- Zn<sub>4</sub>V<sub>2</sub>O<sub>9</sub> (zinc vanadium oxide) in P2<sub>1</sub>, no. 4, element: O: r2SCAN, with a core hole mean O 1s BE (with core hole) 528.55 eV, range of O 1s core-level binding energies across sites 0.87 eV
- Nb<sub>4</sub>Ru intermetallic in C2/m, no. 12, (001) surface plane: r²SCAN E<sub>vac</sub> − E<sub>F</sub> 3.63 eV
- PdSe (palladium(II) selenide) in P4<sub>2</sub>/m, no. 84: r2SCAN+rVV10 (remark: with most of the surface rearranged) elongation of the equilibrium crystal habit 1.04, flatness of the Wulff polyhedron 1, surface area fraction of the dominant form on the equilibrium crystal shape 23 %, weighted surface energy of the Wulff shape 0.969 J m⁻², formation energy of a 5 nm nanoparticle -0.231 eV/atom, sphericity Ψ of the equilibrium particle shape 0.98
- Mg<sub>2</sub>HgZnSe<sub>4</sub> (magnesium mercury zinc selenide) in I-42m, no. 121: r2SCAN+rVV10 average volume per atom 25.7 Å³ per atom
- NaHf<sub>3</sub>Te<sub>6</sub> (sodium hafnium telluride) in C2/m, no. 12: r2SCAN+rVV10 bulk elastic modulus 25 GPa
- Sc<sub>3</sub>SiN<sub>2</sub> in P6<sub>3</sub>/mmc, no. 194: r2SCAN+rVV10 calculated density 3.85 g cm⁻³, ΔE vs. competing phases 99 meV atom⁻¹, cohesive energy per atom 6.21 eV/atom, electronic density of states at the Fermi level N(E<sub>F</sub>) 0.18 per eV per atom
- YAl<sub>2</sub>Si<sub>2</sub> (yttrium aluminum silicide) in P-3m1, no. 164: r²SCAN bulk elastic modulus 83 GPa
- ZnCN<sub>2</sub> (zinc cyanamide) in I-42d, no. 122, (110) surface plane: r2SCAN+rVV10 surface formation energy 0.53 J m⁻²
- β-manganese dioxide: r2SCAN+U bulk elastic modulus 250 GPa [measured: bulk modulus = 260 GPa (pyrolusite, isothermal)]
- Nd2BC in C2/m: vdW-DF3-opt2 average volume per atom 21.1 Å³ per atom
- Li2Mn2(PO4)3 in P21/c: r2SCAN+U modulus of rigidity (G) 53 GPa, Young's modulus of elasticity 127 GPa
- Nb<sub>4</sub>AlC<sub>2</sub> (niobium aluminum carbide) in P6<sub>3</sub>/mmc, no. 194: r²SCAN E<sub>f</sub> -0.54 eV/atom
- MoMnB2 in No. 38: r²SCAN computed band-gap energy 0.00 eV
- Ti8Sb in R-3: r²SCAN maximum magnetic moment on an individual atom 1.03 μB, saturation magnetization 0.48 T, modulus of the electron spin polarization P(E<sub>F</sub>) 14 %
- InNb<sub>6</sub>Te<sub>8</sub> (indium niobium telluride) in P-6, no. 174: r²SCAN calculated density 7.56 g cm⁻³, ΔE vs. competing phases 23 meV atom⁻¹, cohesive energy per atom 4.45 eV/atom, electronic density of states at the Fermi level N(E<sub>F</sub>) 0.34 per eV per atom
- YIr<sub>2</sub>O<sub>6</sub> (yttrium iridium oxide) in P-31m, no. 162: r²SCAN elongation of the equilibrium crystal habit 1, flatness of the Wulff polyhedron 1.466, weighted surface energy of the Wulff shape 1.27 J m⁻², formation energy of a 5 nm nanoparticle -1.529 eV/atom, sphericity Ψ of the equilibrium particle shape 0.92
- Ti<sub>6</sub>PtBi intermetallic in Pm-3, no. 200: r²SCAN (remark: the magnetic order is undecided) maximum magnetic moment on an individual atom 0.29 μB, saturation magnetization 0.00 T, modulus of the electron spin polarization P(E<sub>F</sub>) 0.00 %, energy by which FM order is favored over the best competing order -3 meV per magnetic atom
- Al<sub>2</sub>Si<sub>2</sub>O<sub>7</sub> in C2/c, no. 15, hydrogen at an interstitial site (H<sub>i</sub>): r2SCAN, against HSE06's band edges donor transition level below the conduction band minimum 2.19 eV, trap depth of the deepest defect level, relative to the nearest band edge 2.19 eV, acceptor level above the VBM 5.00 eV, formation energy of interstitial H⁺ with the Fermi level at the valence band maximum (H<sub>2</sub> gas reference) -2.23 eV
- SiAs<sub>2</sub>Te<sub>4</sub> in R-3m, no. 166: rev-vdW-DF2 total magnetic moment per atom 0.00 μB per atom
- Tb<sub>6</sub>HgSe<sub>4</sub> (terbium mercury selenide) in C2/m, no. 12, neutral selenium vacancy (VSe): r2SCAN+rVV10 (remark: 4f moments left out) change in total cell magnetization due to one vacancy 0.00 μB
- Y<sub>2</sub>InN (yttrium indium nitride) in P6<sub>3</sub>/mmc, no. 194, neutral indium vacancy (VIn): r²SCAN change in total cell magnetization due to one vacancy 0.00 μB
- CaIn intermetallic in Pm-3m, no. 221, (321) surface plane: r²SCAN (remark: perhaps lowered by a distortion) surface formation energy 0.73 J m⁻²
- BaCu<sub>2</sub>Ga<sub>3</sub> intermetallic in Cmcm, no. 63, (100) surface plane: r²SCAN (remark: on the BaGa side of (100), N next to Ba, H to Ba and Ga) activation barrier E<sub>a</sub> for dissociative adsorption of NH<sub>3</sub>(g) calculated with the r2SCAN functional 0.08 eV, activation barrier E<sub>a</sub> for NH<sub>3</sub>(ads) dissociation calculated with the r2SCAN functional 0.67 eV, DFT-r2SCAN transition-state energy for bond cleavage in NH<sub>3</sub> 0.077 eV, r2SCAN final-state (FS) energy of NH<sub>3</sub> split into neighbouring adsorbates -1.13 eV
- MgSi<sub>23</sub> (magnesium silicide) in Pm-3n, no. 223, dilute-limit Sb incorporation: r²SCAN solution energy of Sb relative to its pure element 0.55 eV, heat of solution of antimony at its solubility limit 1.38 eV, Sb-induced volume change per dopant atom 13.2 Å3, excess of the dissolution enthalpy at saturation over its element-referenced value 0.83 eV